DFT results

Compound; Case; Functional; Remark; Result
one Al atom on a free-standing octahedral (1T) ZrS2 monolayer missing one S atom from the upper face and a nearest S atom from the lower face; -; RPBE on r2SCAN+rVV10 geometries; "the same calculation in r2SCAN+rVV10 missed its lab check; the empty opening is metastable"; "energy relative to an adatom on the pristine sheet (at its deepest site) -0.03 eV; energy relative to an adatom on the pristine sheet (at the transition state for passing through) 0.89 eV"
Ga1 N1; fluorine–fluorine complex (F_{N}–F_{N}), charge +1, spin 1/2, about C1 symmetry, nucleus: Ga with 3 N at 1.93 to 1.96 Å, 3.09 Å from the atom with the most spin; HSE; this charge is never the stable one; "quadrupole coupling eQVzz/h of ⁶⁹Ga 48.1 MHz; field-gradient asymmetry η 0.14; net spin on the atom (in its Voronoi cell) 0.133 electrons; net s spin on the atom (in its PAW sphere) 0.028 electrons; net p spin on the atom (in its PAW sphere) 0.044 electrons; net d spin on the atom (in its PAW sphere) 0.006 electrons"
vitreous ZrSiO4; one N2 molecule, at one cell's bottleneck, in a ring of 1 Zr, 6 Si and 7 O atoms, centred 1.69 Å from the nearest atom of the undisturbed glass, closest contact N to O 2.46 Å; PBE0-D3(BJ) on r2SCAN+rVV10 geometries; "not checked against measurements; a learned potential made the glass"; "barrier to permeation (highest point of the easiest path through the glass, relative to the free gas) 2.12 eV; barrier to diffusion (highest point of the easiest path through the glass, relative to the lowest site) 2.20 eV"
GaP (F-43m) with Be on 6.25% of the Ga sites (1.5×10²¹ cm⁻³); periodic array of neutral dopants, at the undoped r2SCAN lattice, no spin-orbit coupling; r²SCAN; not checked against measurements; "Fermi level below the valence band edge 0.326 eV; Fermi level below the conduction band edge 2.184 eV"